Relaxed structures from a DFT study of interstitial H near the interface of Al2O3 on cation-terminated In0.5Ga0.5As(001)

They can include metastable forms and reference structures, such as a clean host or a free molecule. Learned potentials proposed many of the starting structures, and made any amorphous part.

A periodic cell (Al116As96Ga56H5In56O196, net moment 1 μB), relaxed in HSE06:
525
Lattice="11.849 11.7451 0 -11.849 11.7451 0 0.4268 0.5867 31.418" pbc="T T T"
In -5.331 5.638 0.02
In -5.332 17.383 0.025
Ga -2.761 3.133 0.079
O -3.989 10.577 0.124
O 7.859 10.576 0.125
In 0.499 11.85 0.074
In -11.351 11.851 0.07
Ga -2.761 14.879 0.079
Ga 2.67 3.316 0.233
Ga 2.675 15.059 0.235
In -0.426 6.611 0.271
In -0.428 18.357 0.269
In -5.709 11.801 0.454
In 6.14 11.798 0.457
Ga -8.921 9.172 0.838
Ga 2.929 9.168 0.846
Ga -2.883 9.267 0.835
Ga 8.966 9.266 0.834
As 4.396 4.751 1.518
As 4.399 16.495 1.513
As -1.588 4.714 1.652
As 7.653 13.548 1.651
As -4.199 13.552 1.651
As -1.589 16.461 1.651
As -4.312 7.457 1.753
As 1.553 7.472 1.821
As -10.153 13.416 1.824
As 1.697 13.416 1.826
As -4.312 19.203 1.754
As 1.55 19.224 1.811
As -1.299 10.774 1.869
As 10.551 10.773 1.865
As -7.415 10.634 2.007
As 4.436 10.631 2.013
In 0.057 3.224 3.106
In -5.913 15.017 3.069
In 0.056 14.971 3.102
In 5.941 15.016 3.064
Ga 3.113 6.091 3.192
Ga -2.821 12.113 3.217
Ga 9.033 12.109 3.216
Ga 3.108 17.844 3.173
Ga -2.948 6.075 3.25
In -5.839 8.968 3.272
In 6.013 8.966 3.279
In 0.091 9.121 3.302
Ga -2.948 17.822 3.251
In 0.091 20.867 3.299
Ga -8.832 12.1 3.399
Ga 3.02 12.1 3.401
As 1.694 4.637 4.627
As -4.21 10.545 4.615
As 7.649 10.54 4.618
As 1.693 16.396 4.608
As -1.525 1.846 4.701
As -4.317 4.625 4.687
As -7.511 7.608 4.713
As -1.537 7.587 4.672
As 4.348 7.605 4.73
As -7.376 13.56 4.715
As -1.531 13.599 4.698
As 4.48 13.561 4.71
As -4.32 16.375 4.689
As -1.535 19.333 4.672
As -10.16 10.548 4.786
As 1.69 10.549 4.787
In 0.049 0.319 6.148
In -5.876 6.141 6.134
In 0.107 6.134 6.106
Ga -2.885 9.089 6.127
Ga 8.972 9.085 6.137
In -5.804 12.002 6.12
In 6.055 12.002 6.114
In 0.046 12.07 6.138
Ga 3.052 14.998 6.135
In 0.11 17.881 6.103
Ga -2.91 3.229 6.185
Ga 3.047 3.23 6.162
In 5.988 6.144 6.159
Ga -8.813 9.088 6.228
Ga 3.041 9.093 6.233
Ga -2.915 14.98 6.186
As 1.673 1.759 7.621
As -1.51 4.7 7.609
As 4.397 4.693 7.64
As -4.289 7.637 7.577
As 1.656 7.604 7.64
As 7.589 7.634 7.609
As -7.418 10.574 7.628
As -1.535 10.572 7.596
As 4.442 10.582 7.624
As 10.325 10.562 7.611
As -4.256 13.479 7.638
As 1.669 13.545 7.578
As 7.602 13.473 7.64
As 4.404 16.435 7.634
As -1.512 16.453 7.607
As 1.66 19.344 7.64
Ga -2.913 6.175 9.028
Ga 3.049 12.097 9.022
In 0.075 3.222 9.094
Ga 3.036 6.154 9.101
In -5.852 9.089 9.097
In 0.046 9.099 9.067
In 6.003 9.091 9.102
Ga -8.807 12.034 9.086
Ga -2.882 12.02 9.099
Ga 8.974 12.013 9.106
In -5.849 14.965 9.094
In 0.07 14.974 9.084
In 6.009 14.964 9.093
Ga -2.876 17.919 9.073
Ga 3.043 17.891 9.098
In 0.057 20.832 9.081
As 1.639 10.659 10.44
As -4.232 4.705 10.541
As -1.575 7.623 10.503
As -10.194 10.558 10.539
As -4.249 16.462 10.544
As 1.664 4.704 10.569
As 4.41 7.605 10.569
As -4.254 10.549 10.563
As 7.608 10.542 10.574
As -7.45 13.506 10.56
As -1.512 13.496 10.563
As 4.411 13.507 10.555
As 10.348 13.482 10.574
As 1.657 16.45 10.559
As 4.421 19.337 10.566
As -1.51 19.353 10.572
Ga 2.998 9.188 11.84
Ga -2.859 3.244 12.013
Ga 3.029 3.229 12.019
In -0.001 6.151 11.971
Ga -2.905 9.06 12.024
Ga 8.959 9.053 12.035
In 0.077 12.025 12.05
In -5.815 12.064 12.013
In 6.041 12.059 12.018
Ga -2.869 15.002 12.003
Ga 3.031 14.984 11.997
Ga 3.005 20.8 11.971
In -5.803 6.154 12.059
In 6.033 6.164 12.078
In 11.932 12.007 12.06
In 0.09 17.905 12.072
As 1.311 8.03 13.178
As -7.451 10.522 13.359
As 4.392 10.519 13.356
As 1.654 1.807 13.49
As 4.463 4.619 13.496
As -1.477 4.665 13.543
As 10.314 10.504 13.497
As -1.586 10.561 13.477
As -4.232 13.571 13.472
As 1.651 13.566 13.48
As 7.623 13.563 13.484
As -1.485 16.406 13.537
As 4.418 16.416 13.481
As 1.666 19.396 13.545
As -4.2 7.593 13.572
As -4.194 19.331 13.578
H 2.291 7 14.207
Ga -8.772 12.015 14.775
Ga 3.075 12.029 14.76
In 5.979 9.125 14.882
In -5.86 9.152 14.886
Ga 8.98 12.045 14.9
Ga -2.892 12.077 14.888
Ga 3.056 17.875 14.939
In -5.851 14.924 15.016
In 5.975 14.957 14.995
In -0.035 20.755 15.047
In 0.096 3.223 15.088
Ga 3.219 5.948 15.14
Ga -2.822 6.085 15.067
In -0.129 9.116 15.074
In 0.084 14.977 15.087
Ga -2.819 17.817 15.075
As -10.258 10.71 16.228
As 1.621 10.699 16.23
As -4.395 10.771 16.312
As 7.439 10.761 16.305
As -7.318 13.208 16.347
As 4.522 13.232 16.332
As 4.506 19.325 16.375
As 4.575 7.557 16.453
As -1.47 13.347 16.483
As 10.37 13.356 16.488
As -4.184 16.281 16.536
As 7.646 16.299 16.523
As 1.765 16.454 16.488
As 1.776 4.616 16.572
As -1.437 7.453 16.672
As -1.447 19.204 16.672
Ga 2.923 9.034 17.423
Ga 2.901 20.805 17.414
Ga -3.082 9.112 17.494
Ga 8.773 9.129 17.503
Ga 3.082 14.661 17.635
Ga -8.759 14.592 17.69
In -5.433 6.454 17.795
In -5.361 18.186 17.841
In 0.404 0.503 18.024
In 0.427 12.251 18.011
Ga -2.959 14.563 18.017
Ga 8.871 14.578 18.011
O 1.55 7.993 18.17
O 1.539 19.748 18.165
In 0.528 6.18 18.325
In -5.741 12.132 18.296
In 6.103 12.142 18.284
In 0.497 17.942 18.301
O -4.458 8.163 18.387
O 7.443 8.157 18.43
O 1.645 2.072 18.649
O 1.633 13.875 18.587
O -3.985 13.239 18.938
O 7.857 13.248 18.934
H -2.212 3.724 19.03
O -7.486 15.064 18.976
O 4.35 15.08 18.951
H -2.195 15.452 19.039
O -9.003 10.017 19.095
O 2.856 10.011 19.094
O -3.071 10.155 19.119
O 8.777 10.188 19.117
O 3.399 6.01 19.531
O 3.397 17.767 19.518
Al 1.394 8.986 19.599
O -7.474 12.446 19.612
O 4.372 12.447 19.601
Al 1.383 20.733 19.597
O -6.088 10.254 19.679
O 5.77 10.26 19.679
O 0.755 4.613 19.788
Al 4.608 4.83 19.81
Al -4.599 9.294 19.757
Al 7.264 9.307 19.777
O 0.745 16.375 19.76
Al 4.602 16.584 19.796
O -5.75 17.567 19.811
O 6.089 17.579 19.785
O -0.299 9.343 19.853
O -0.178 11.772 19.93
O 11.661 11.772 19.946
O -0.309 21.093 19.853
Al 1.186 2.947 20.107
Al -1.626 10.636 20.127
Al 10.217 10.642 20.135
Al -7.777 10.788 20.15
Al 4.081 10.789 20.148
Al 1.183 14.711 20.074
O -0.025 6.952 20.47
O -0.036 18.706 20.465
Al -7.431 13.989 20.599
Al 4.409 13.995 20.58
O -0.355 2.5 20.838
Al -3.798 13.224 20.759
Al 8.043 13.225 20.756
O -0.345 14.248 20.827
O -5.535 13.952 20.914
O 6.307 13.957 20.906
Al 3.133 6.807 21.01
O 2.307 8.317 20.955
Al 3.13 18.558 21
O 2.299 20.065 20.953
O 2.64 2.93 21.116
O -2.238 12.233 21.115
O 9.6 12.236 21.125
O 2.632 14.682 21.09
O -4.618 8.206 21.191
O 7.223 8.212 21.208
Al 0.489 17.263 21.244
Al 0.492 5.511 21.262
Al -0.799 8.338 21.339
Al -0.807 20.086 21.338
Al -5.616 6.711 21.355
Al 6.234 6.712 21.373
O -2.219 9.528 21.402
O -7.055 15.766 21.397
O 4.787 15.771 21.38
O -2.234 21.27 21.398
O -3.24 14.842 21.506
O 8.602 14.844 21.506
Al -0.386 12.585 21.618
Al 11.452 12.586 21.632
O -8.627 10.624 21.798
O 3.23 10.623 21.798
O -4.458 11.934 21.931
O 7.378 11.937 21.931
Al -1.513 15.028 21.948
Al -5.1 15.434 21.921
Al 6.745 15.435 21.914
Al -1.522 3.284 21.956
O 2.156 5.663 22.007
O 4.587 6.926 21.994
O 2.152 17.407 21.99
O 4.587 18.674 21.982
O -0.857 4.908 22.245
O -7.498 12.933 22.184
O 4.342 12.944 22.173
O -0.853 16.655 22.234
O -10.57 12.67 22.39
O 1.285 12.671 22.383
Al 3.102 15.831 22.436
O -4.877 17.183 22.366
O 6.965 17.185 22.354
Al 3.106 4.084 22.452
O -1.913 7.389 22.468
Al -3.313 8.549 22.488
O 0.381 9.041 22.527
Al 2.197 9.251 22.47
O -1.916 19.135 22.473
Al -3.318 20.293 22.497
O 0.374 20.789 22.526
Al 2.19 20.997 22.468
Al -5.817 12.835 22.62
Al 6.02 12.842 22.616
Al -2.822 11.493 22.804
Al 9.014 11.497 22.81
Al -8.943 12.111 22.819
Al 2.908 12.11 22.817
O -0.938 11.433 23.008
O 10.9 11.431 23.015
O -0.808 2.323 23.265
O -0.801 14.072 23.261
O -5.278 14.438 23.366
O 6.561 14.442 23.361
Al -1.536 6.034 23.497
Al -1.529 17.775 23.492
O 1.639 3.748 23.616
O 2.922 8.102 23.633
O 1.644 15.492 23.609
O 2.92 19.846 23.626
O 4.191 4.76 23.707
O -3.255 9.959 23.655
O 8.587 9.96 23.66
O 4.191 16.506 23.694
Al 1.069 2.062 23.791
Al 3.839 6.563 23.808
O -4.209 7.69 23.828
Al -0.003 10.22 23.808
Al 1.07 13.807 23.786
Al 3.845 18.309 23.798
O -4.211 19.432 23.838
Al -0.007 21.965 23.811
Al -4.539 5.99 24.041
O -2.957 12.899 23.958
O 8.881 12.903 23.961
Al -4.524 17.73 24.047
O 1.829 10.329 24.06
O 1.825 22.072 24.061
O -2.867 5.182 24.246
O -2.856 16.924 24.249
O -0.063 6.361 24.444
O -5.627 12.205 24.385
O 6.209 12.21 24.383
O -9.019 13.032 24.36
O 2.831 13.028 24.358
O -0.06 18.105 24.442
Al -4.462 13.514 24.598
Al 7.375 13.52 24.598
Al 1.216 5.11 24.73
O 5.306 6.813 24.746
Al 1.221 16.854 24.725
O 5.313 18.562 24.732
Al -1.501 13.436 24.916
Al 10.342 13.436 24.918
Al -3.638 8.944 25.087
Al 8.209 8.944 25.093
Al 2.434 8.979 25.091
Al 2.434 20.72 25.086
O 0.272 1.462 25.239
O -0.788 9.562 25.234
O 0.276 13.206 25.236
Al 5.066 16.412 25.241
O 6.827 16.537 25.243
O 2.665 17.688 25.247
O -0.79 21.305 25.236
O 2.659 5.945 25.253
Al -6.777 16.422 25.25
O -5.015 16.54 25.252
O -5.459 9.553 25.396
O 6.387 9.554 25.398
O -2.339 7.571 25.547
O -2.34 19.316 25.552
Al -3.287 4.149 25.719
Al -0.414 7.774 25.702
Al -3.279 15.892 25.723
Al -0.414 19.517 25.702
O -1.583 3.369 25.798
O -1.577 15.112 25.799
Al -6.419 8.166 25.89
Al 5.427 8.167 25.896
Al -5.729 11.235 25.867
Al 6.117 11.235 25.865
Al -8.122 13.226 25.883
Al 3.725 13.219 25.882
O -7.2 14.794 25.971
O 4.647 14.788 25.966
O -3.973 14.267 26.054
O 7.868 14.27 26.054
O 1.278 8.318 26.209
O 3.758 8.767 26.211
O 1.279 20.06 26.206
O 3.76 20.509 26.205
O 1.061 4.316 26.314
O -2.063 12.255 26.294
O 9.782 12.255 26.294
O 1.066 16.06 26.309
O -7.23 11.833 26.544
O 4.615 11.827 26.546
O -3.22 9.707 26.679
O 8.627 9.708 26.683
Al -1.527 10.513 26.691
Al 10.32 10.513 26.693
Al 0.772 1.059 26.842
Al 0.773 12.802 26.84
O 4.554 5.376 26.91
O 4.556 17.117 26.902
Al 2.645 5.117 27.017
Al 2.648 16.861 27.014
Al -0.399 3.673 27.097
O -0.683 6.578 27.054
Al -2.446 6.663 27.051
O -5.251 7.48 27.081
O 6.596 7.483 27.087
O 0.282 11.185 27.059
O -9.423 13.244 27.121
O 2.426 13.242 27.121
Al -0.392 15.418 27.097
O -0.681 18.32 27.053
Al -2.444 18.407 27.055
O 0.28 22.931 27.059
O -4.863 12.063 27.22
O 6.983 12.063 27.217
O -3.112 5.062 27.255
O -3.108 16.806 27.259
Al -3.356 13.047 27.383
Al 8.49 13.046 27.381
Al 2.631 8.104 27.59
Al 2.632 19.848 27.586
Al -6.976 15.429 27.736
Al 4.875 15.425 27.732
O -0.266 2.076 27.877
O -0.264 13.82 27.877
O 1.948 6.464 27.981
Al -4.187 8.85 28.021
Al 7.66 8.85 28.025
O 1.95 18.209 27.978
Al 5.618 6.348 28.13
Al 5.62 18.091 28.123
O 3.123 3.824 28.207
O -0.995 9.465 28.205
O 3.126 15.568 28.205
O -0.995 21.209 28.205
Al 0.289 6.215 28.446
O 4.192 7.577 28.403
O -5.754 9.711 28.439
O 6.094 9.715 28.445
Al -6.406 12.141 28.352
Al 5.442 12.135 28.353
Al 0.292 17.96 28.446
O 4.194 19.319 28.397
O -2.959 7.479 28.46
O -6.914 13.863 28.476
O 4.935 13.859 28.471
O -3.082 14.438 28.531
O 8.773 14.438 28.528
O -5.574 16.382 28.479
O 6.275 16.379 28.475
O -2.96 19.223 28.462
Al 0.401 10.416 28.607
Al 0.4 22.162 28.607
O -0.075 4.505 28.689
O 1.995 9.537 28.678
Al -3.836 15.988 28.722
Al 8.014 15.987 28.72
O -0.068 16.249 28.688
O 1.995 21.282 28.673
O -2.585 12.087 28.85
O 9.261 12.086 28.848
Al -8.744 13.715 28.755
Al 3.106 13.714 28.754
O -8.107 11.918 29.136
O 3.741 11.917 29.14
Al -1.219 13.129 29.242
Al 10.624 13.131 29.24
Al -1.832 8.487 29.448
Al -6.628 8.573 29.419
Al 5.221 8.575 29.424
Al -1.832 20.232 29.448
O -3.375 9.526 29.494
O 8.474 9.525 29.496
O -5.653 7.118 29.75
O -0.379 7.201 29.676
Al -8.791 10.487 29.745
O -0.05 11.762 29.723
O -0.378 18.945 29.675
O -0.054 23.509 29.721
O 6.195 7.12 29.755
Al 3.056 10.486 29.752
Al -3.764 11.174 29.777
Al 8.083 11.173 29.778
O -5.318 12.043 29.833
O 6.531 12.045 29.834
O 1.739 2.136 29.915
O 1.741 13.879 29.914
Al 0.653 3.537 30.019
Al 0.656 15.282 30.02
O -3.532 4.761 30.441
O -3.532 16.508 30.443
O -0.947 2.679 30.558
O -7.645 9.39 30.57
O 4.204 9.39 30.577
O -0.946 14.425 30.558
H -7.703 15.003 30.685
H 4.148 14.992 30.689
O 1.498 4.646 31.07
O 1.503 16.389 31.072
O -1.399 8.795 31.178
O -9.681 10.787 31.228
O 2.168 10.784 31.237
O -1.4 20.539 31.178
